metathesis reaction Si(OCH3)4 + AlH3 → SiH(OCH3)3 + AlH2(CH3O) in the gas phase by transition-state theory with Eckart tunneling on PW6B95-D3(BJ)//ωB97X-D3(BJ) (remark: not checked against measurements; overstated, as the saddle lies below the reactants) -> log10 of the high-pressure-limit rate constant (cm³ molecule⁻¹ s⁻¹) at 100 °C -9.7, log10 of the high-pressure-limit rate constant (cm³ molecule⁻¹ s⁻¹) at 200 °C -10.4, log10 of the high-pressure-limit rate constant (cm³ molecule⁻¹ s⁻¹) at 300 °C -10.8, log10 of the high-pressure-limit rate constant (cm³ molecule⁻¹ s⁻¹) at 400 °C -11.2
reaction [Cd(C2H3N3)(H2O)5]²⁺ ⇌ [Cd(C2H2N3)(H2O)5]⁺ + H⁺ in aqueous solution, ligand, in any protonation state: 1,2,4-triazole by ωB97M-V/SMD//B3LYP-D4 with 12 explicit outer waters (remark: this method missed its lab check; the method's mean absolute error on like measurements is 1.6 log units) -> acid dissociation exponent at 25 °C 7.4, Δ_rG⦵(25 °C) 42.3 kJ mol⁻¹
GaF3(01-12) surface at a six-coordinate site, reaction Ga(hfac)* + F* + Hhfac(g) → Ga(hfac)2* + HF(g) at a top Ga atom (originally bonded to 6 F), lateral cell area of 2.01 nm² by HSE06-D3(BJ)//r2SCAN+rVV10 (remark: not checked against measurements; a state may be metastable) -> ligand uptake energy (negative = exothermic) 0.42 eV
adsorbed SiH2Cl2 on CoSi(100) (mixed Co/Si termination, Cl precoverage 8.5 nm⁻²), simulation cell of 1.17 nm² in the surface plane by rev-vdW-DF2 (remark: this method missed its lab check on clean surfaces; the surface itself rearranges; it may split as it lands) -> adsorption energy ΔE_ads (exothermic negative) -0.31 eV